DFT results

amorphous SiO2 with 4.1 OH per nm², band of the symmetric Si-C stretch of CH3 bonded to Si (mixed with the motion of the slab's own bonds; symmetric Si-O stretch of O bonded to two Si; one mode per cell) at the reacting site after the step O-H* + SiMe3(NMe2) → O-SiMe2(NMe2)* + CH4, 1.5 nm² cell; r²SCAN+rVV10 (remark: one small patch, and a learned potential made the glass; noisy force constants; the product may have lower forms); k$_{∥}$ (Cartesian, interatomic, along the bond): 15.7 eV/Å²